DFT results

Compound & System & Functional & Remark & E$_{seg}$ relative to a substitutional site in bulk HfO$_{2}$ (negative if bound) [eV] \\
\hline
monoclinic HfO$_{2}$ (-111) twin boundary, Zr on Hf site & substituting on the most compressed Hf site, charge 0, one solute atom per 1.32 nm² & r2SCAN & not checked against measurements & 0.00 \\